{"compound": "CHgOSn(11-20) surface", "space_group": "R3m, no. 160", "system": "thickness t = 3.6 Å", "method": "WC", "ionization potential [eV]": 4.91}
{"compound": "Cs2SnBrClI4", "space_group": "I4mm", "system": "neutral Cl interstitial, 36-atom cell, from the pure elements", "method": "GGA-PBEsol", "defect formation energy [eV]": 0.57}
{"compound": "GeSi2N4", "space_group": "Pm", "system": "Bi substituting for Ge (site 2 of 2), 12.5% Bi", "method": "DFT-LDA", "calculated widest gap near the Fermi level [eV]": 1.803, "calculated gap between filled and empty levels [eV]": 0.224}
{"compound": "zinc-blende CdTe(110) surface", "space_group": "F-43m, no. 216", "system": "thickness t = 11.7 Å", "method": "HSE06@PBE", "calculated band gap [eV]": 1.87, "observed": "bulk CdTe (zinc blende, F-43m): band gap = 1.5 eV"}